Calculated properties

crystal, symmetry, theory, result
G-phase Ti6Ni7Al16, -, r2SCAN meta-GGA, real relative permittivity (n² − k²) at 633 nm 3.7; imaginary permittivity ε″ at 633 nm 26
Cl6 K1 Pb1 V1, "P312, no. 149", r2SCAN+U+rVV10, cell volume per atom 29.3 Å^3/atom
Ca1 Cu6 Ni6, "Immm, no. 71", r2SCAN meta-GGA, "per-atom electron population of the occupied Ni(3d) states 9.0; nickel 3d band centre (filled states only, Fermi level at zero) -1.65 eV; per-atom electron population of the occupied Cu(3d) states 9.8; copper 3d band centre (filled states only, Fermi level at zero) -2.87 eV"
ErAu3Al7, R-3c, r2SCAN meta-GGA, absorptive part ε2 of the interband dielectric function averaged from 800 to 2500 nm 24
La5 Ru1 Sn2, "Pbam, no. 55", r2SCAN meta-GGA, cell volume per atom 31.9 Å^3/atom
Co1 Ga3 Sc3 Sn2, "P-62m, no. 189", r2SCAN meta-GGA, ε2^inter(3 eV) 29; ε2^inter(5 eV) 8.7
Te1 Ti5, "P-62m, no. 189", r2SCAN meta-GGA, resistivity–mean free path product along the worst axis 19.1 ×10⁻¹⁶ Ω m²; transport spin polarisation -7 %
Cl12 Mn1 Sn5, "C2/m, no. 12", r2SCAN+U+rVV10, calculated band gap 2.63 eV
Ba2 Sc1 Te5 Y1, "Cmc21, no. 36", r2SCAN+rVV10, calculated band gap 1.23 eV
As3 Ca2 Ni1 Pd4, "P-4m2, no. 115", r2SCAN meta-GGA, average Ca Bader charge 1.45 e; average Ni Bader charge 0.07 e; average Pd Bader charge -0.46 e; average As Bader charge -0.38 e
Au1 Ba2 Pd1 Sb2, "P-6m2, no. 187", r2SCAN+rVV10, absorption cross section per unit volume of a small sphere in water from 400 to 700 nm 19 μm²/μm³; absorption cross section per unit volume of a small sphere in water from 700 to 1350 nm 7.7 μm²/μm³
Fe6 Ge6 Zr1, "Immm, no. 71", r2SCAN meta-GGA, plasma energy 1.90 eV; root mean square (RMS) electron velocity on the Fermi surface 2.27 ×10⁵ m/s; figure of merit ρ0λ 36.4 ×10⁻¹⁶ Ω m²; smallest principal plasma frequency 1.75 eV; highest plasma frequency ωp in any direction 2.16 eV; ρλ along the most favorable axis 32.2 ×10⁻¹⁶ Ω m²
Ag2 Cl4 Na1 Rb1, "I222, no. 23", r2SCAN+rVV10, Cl quadrupolar coupling constant CQ (absolute value) 20.3 MHz; highest Cl NQR frequency 10.2 MHz
Pd6 Pt1 V2, "C2/m, no. 12", r2SCAN meta-GGA, maximum sphere-projected spin moment 1.60 Bohr magnetons
Cl6 Ge1 Na1 Y1, "P-31c, no. 163", r2SCAN+rVV10, shortest Y–Cl bond length 2.64 Å; shortest Ge–Cl bond length 2.66 Å; shortest Na–Cl bond length 2.81 Å
Hf2 Mn1, "P-3m1, no. 164", r2SCAN meta-GGA, spectral width of the hyperbolic regime 0.00 eV; absorptive part ε2 of the interband dielectric function averaged from 800 to 2500 nm 54
Ba3 Bi2 O9 Te1, "P-3c1, no. 165", r2SCAN shifted to the HSE06 gap, real part of the refractive index at 589 nm with the electric field perpendicular to c 2.32; refractive index along the c axis at 589 nm 2.27
Ba1 F8 O2 V2, "P-1, no. 2", r2SCAN+rVV10, energy spacing of the two uppermost valence bands 0.03 eV
B12 Gd1 Ra1, "P4/mmm, no. 123", r2SCAN meta-GGA, cell volume per atom 10.6 Å^3/atom
Sr2NiGe3, Fmmm, r2SCAN meta-GGA, real relative permittivity (n² − k²) at 633 nm 4.2; imaginary permittivity ε″ at 633 nm 11
Au1 Ga2 La1 Rh1, "P4/nmm, no. 129", r2SCAN meta-GGA, absorption cross section per unit volume of a small sphere in water from 400 to 700 nm 24 μm²/μm³; absorption cross section per unit volume of a small sphere in water from 700 to 1350 nm 5.8 μm²/μm³
Al1 Pd6 Se2, "I4mm, no. 107", r2SCAN meta-GGA, elastic tensor component C11 157 GPa; elastic tensor component C12 105 GPa; elastic tensor component C13 95.5 GPa; elastic tensor component C33 163 GPa; elastic tensor component C44 23.9 GPa; elastic tensor component C66 56.1 GPa
Au2 Fe1, "I4/mmm, no. 139", r2SCAN meta-GGA, "normalized volume derivative of the magnetic moment, (V/M)(dM/dV) 0.30; B 148 GPa"
In1 Sc1 Te3 Zn1, "Pnma, no. 62", r2SCAN+rVV10, cell volume per atom 29.6 Å^3/atom